## fluorinated α-Al₂O₃(0001) with 10.2 F/nm², ligand transfer F* + AlCl(CH3)2 → CH3* + AlFCl(CH3), which hands CH3 to a top Al atom (originally bonded to 2 O and 2 F; already with 1 CH3 in place of as many F), cell area 1.37 nm²
rev-vdW-DF2//r2SCAN+rVV10 results
remark: r2SCAN+rVV10 missed its lab check on barriers; a higher saddle may lie on the way; a lower path may exist; the saddle may be that of another motion; the starting surface has a lower form
activation barrier (from the adsorbed state): 2.04 eV
transition-state energy (relative to the separated reactants): 0.58 eV
reverse barrier (from the adsorbed products): 0.70 eV

## α-cristobalite SiO2(101) with 4.9 single silanols per nm², reaction O-GeMe3* + O3 → O-GeMe2(OOOMe)* (oxidant's insertion; following O-H* + GeMe4 → O-GeMe3* + CH4; the grafted Ge is bonded to one O of the surface), 1.63 nm² cell
RPBE//r2SCAN+rVV10 results
remark: not checked against measurements; its electronic state is in doubt; one determinant describes ozone poorly
activation barrier (from the adsorbed state): 1.18 eV
transition-state energy (relative to the separated reactants): 1.30 eV
reverse barrier: 2.82 eV
overall barrier (largest rise from any state to a later one): 1.30 eV